Calculated properties

* uranium sesquinitride(0001) surface in P-3m1, #164, d<sub>slab</sub> = 11.3 Å: PBEsol mean distance to the nearest neighbour 2.270 Å, distance between the film's outermost nuclei 9.688 Å, shortest distance between two atoms 2.214 Å
* At2Br in C2, sheet, 3 layers: r2SCAN+D3(BJ) mean distance to the nearest neighbour 2.859 Å, height between the outermost atoms 10.83 Å, mean spacing of the layers 3.939 Å
* HfPd<sub>4</sub>Zn<sub>5</sub>(101) surface in P4/mmm, #123, d<sub>slab</sub> = 9.1 Å: r2SCAN mean distance to the nearest neighbour 2.580 Å, distance between the film's outermost nuclei 8.201 Å, shortest distance between two atoms 2.524 Å
* BaSrCu2Si2 in P-3m1, (11-20) surface, 6.1 Å film: r2SCAN mean distance to the nearest neighbour 2.602 Å, distance between the film's outermost nuclei 4.460 Å, shortest distance between two atoms 2.251 Å
* AgMnSe<sub>2</sub>(11-20) surface in R3m, #160, d<sub>slab</sub> = 5.5 Å: PBEsol (remark: not the ground state) mean distance to the nearest neighbour 2.465 Å, distance between the film's outermost nuclei 3.933 Å, shortest distance between two atoms 2.423 Å
* Pd<sub>3</sub>Ti<sub>2</sub>(100) surface in Cmcm, #63, d<sub>slab</sub> = 7.0 Å: r2SCAN mean distance to the nearest neighbour 2.621 Å, distance between the film's outermost nuclei 5.736 Å, shortest distance between two atoms 2.603 Å
* ordered Na<sub>0.8</sub>Li<sub>0.2</sub>I(100) surface in Immm, #71, d<sub>slab</sub> = 8.9 Å: HSE06 mean distance to the nearest neighbour 2.972 Å, distance between the film's outermost nuclei 7.070 Å, shortest distance between two atoms 2.708 Å
* V4Fe4Ir5 in I4/m, (100) surface, 14.1 Å film: PBEsol (remark: doubtful) mean distance to the nearest neighbour 2.429 Å, distance between the film's outermost nuclei 13.71 Å, shortest distance between two atoms 2.276 Å
* CuNi<sub>2</sub>Ti(001) surface in Pmmn, #59, d<sub>slab</sub> = 4.4 Å: r2SCAN mean distance to the nearest neighbour 2.404 Å, distance between the film's outermost nuclei 2.349 Å, shortest distance between two atoms 2.392 Å
* HfZrGe2 in Pmc21, (010) surface, 16.0 Å film: r2SCAN mean distance to the nearest neighbour 2.670 Å, distance between the film's outermost nuclei 15.22 Å, shortest distance between two atoms 2.580 Å
* NbNi<sub>3</sub>(0001) surface in R-3m, #166, d<sub>slab</sub> = 19.2 Å: r2SCAN mean distance to the nearest neighbour 2.511 Å, distance between the film's outermost nuclei 17.19 Å, shortest distance between two atoms 2.474 Å
* BaF<sub>12</sub>V<sub>2</sub> in P1, #1, free-standing 2D crystal, 2 layers thick: r2SCAN+D3(BJ) mean distance to the nearest neighbour 1.840 Å, height between the outermost atoms 17.24 Å, mean spacing of the layers 9.485 Å